DFT results

## galena (lead monosulfide) (Fm3̄m), under +2.4% shear between [001] and [110]
DFT (PBE) results
theoretical energy band gap: 0.3 eV
experiment: unstrained PbS (galena, Fm-3m): band gap 0.4 eV

## ScYAl2N4 (Pm)
hybrid DFT (HSE06) results
theoretical energy band gap: 3.5 eV

## In2Si2O7 (C2/m), +3% biaxial strain in the (100) plane
HSE06@PBE results
theoretical energy band gap: 4.6 eV

## Al₂CS (R3̄m), uniaxially strained by +1% along [11̄00]
PW91 results
theoretical energy band gap: 0.0 eV

## AsIn₃P₂ (C222)
mBJ results
theoretical energy band gap: 1.1 eV

## vacancy-ordered double perovskite cesium chlorostannate
DFT (PBEsol) results
theoretical energy band gap: 2.6 eV
experiment: band gap 3.9 eV (vacancy-ordered double perovskite)

## Ge5SiN8 (F-43m)
HSE06@PBE results
theoretical energy band gap: 3.2 eV

## NbS₂Se₂Sn, nanosheet
DFT (PBE) results
theoretical energy band gap: 0.0 eV

## GaLi₃ (Fm3̄m), uniaxially strained by +0.5% along [111]
rev-vdW-DF2 results
theoretical energy band gap: 0.0 eV

## AlB₄Hf (Pmmm)
r2SCAN+rVV10 results
theoretical energy band gap: 0.0 eV

## Ge₃N₈Si₃ (R3̄m), biaxially strained by +1.5% in the (0001) plane
DFT (PBE) results
theoretical energy band gap: 2.4 eV

## InN₂Sc (P4/mmm), uniaxially strained by -1% along [001]
GW (G0W0 from PBE) results
theoretical energy band gap: 1.4 eV

## HfMg₂O₆Sn (I4/m)
DFT (r2SCAN) results
theoretical energy band gap: 2.8 eV

## NaCl-type sodium bromide, uniaxially strained by +3% along [001]
PBE0@PBE results
theoretical energy band gap: 5.9 eV
experiment: unstrained NaBr (Fm-3m): band gap 7.7 eV (single crystal)

## O₉SW₂ (Cmmm)
DFT (r2SCAN) results
theoretical energy band gap: 0.0 eV

## Nb5MoN6 (Amm2), +2% uniaxial strain along [010], other dimensions held
DFT (PBE) results
theoretical energy band gap: 0.0 eV